Computed values

ordered Sc0.5In0.5N [#26]
functional: hybrid DFT (HSE06)
lattice contribution to the thermal conductivity at 300 K, maximum over all directions (Boltzmann transport, HSE06): 59.27 W/(m·K)

chalcopyrite CuBS2
functional: strained cells' stresses (r2SCAN)
longitudinal modulus M passed to AMSET: 216 GPa

LiVCl4 [#13]
functional: r2SCAN+rVV10
mean atomic volume: 20.9 Å³ per atom

Hg2CdS3 [Cc]
functional: r2SCAN+rVV10
formation enthalpy: -0.39 eV per atom